Calculated properties

| Crystal | Space group | Theory | Energy of mixing from SrTl2As2 and SrTl2P2 in the R-3m structure [meV/atom] |
|---|---|---|---|
| Sr$_3$Tl$_6$AsP$_5$ | Cm, monoclinic | r2SCAN | 1.414 |